Calculated properties

With rev-vdW-DF2+U, we obtain for orthorhombic Rb$_2$Cu$_2$Ti$_2$PN$_3$ (space group Fmm2, no. 42) (remark: doubtful: it includes the strain energy of another functional's geometry) an alloy formation enthalpy from the P$\bar{4}$m2 parent compounds RbCuTiN$_2$ and RbCuTiP$_2$ of -10.21 meV/atom.